At the r²SCAN-L level, the Ti-Ru-Cu compound TiRuCu4 (F-43m) shows a calculated E_gap of 0.00 eV.
According to MACE-MPA-0 (machine-learned potential), CsLaMo2O8 (cesium lanthanum molybdenum oxide) (P-3m1) has a compression modulus of 22 GPa.
At the PBEsol+DMFT level, Co2N (cobalt nitride) (Pnnm) (under +1.8% shear between [010] and [100]) shows a max. long-lived d moment (PM state) of 0.351 μ_B, a maximum short-time (τ = 0) d-shell moment of 1.576 μ_B and a ratio of the quasiparticle effective mass to the band mass of 1.655.
At the rVV10 level, TePI (P3m1) (remark: doubtful) shows a κL along the c axis at 300 K of 0.862 W/(m·K).
As measured, Mg2SiO4 (forsterite, Pnma) has an optical gap of 7.5 eV (single crystal, onset of absorption, possibly excitonic, band gap may be higher, optical transmission). According to DFT-HSE06, Mg2SiO4 (Fddd) has a calculated minimum direct energy gap of 6.172 eV.
According to DFT-PBEsol, TaRh2Ni (P4/mmm) has a product of resistivity and electron mean free path, averaged over directions of 9.882 10⁻¹⁶ Ω m², a basal-plane ρλ of 9.281 10⁻¹⁶ Ω m², a ρ0λ along c of 11.35 10⁻¹⁶ Ω m², a Hill-averaged Poisson ratio of 0.287, a longitudinal sound velocity vl (polycrystalline) of 5.778 km s⁻¹ and a polycrystalline transverse sound velocity of 3.159 km s⁻¹.
At the DFT (LDA) level, Cs2CaI2Cl2 (I4/mmm) (remark: doubtful: it includes the strain energy of another functional's geometry) shows a heat of formation of -2.05 eV/atom.
According to MACE-MPA-0 (machine-learned potential), ordered Ga0.75Al0.25As0.5Sb0.5 (R3m) (uniaxial strain ∥ [1-100]: +1%) (remark: without LO-TO splitting) has a top zone-centre optical mode of 333 1/cm.